At the band alignment in G0W0 (on r2SCAN's bands) level, the (110) surface of Ba2ZnSi2O7 in C2/c (remark: about 2.8 eV more on a face of like energy) shows a ΔEc relative to CdTe (G0W0, most stable surface) of 3.02 eV.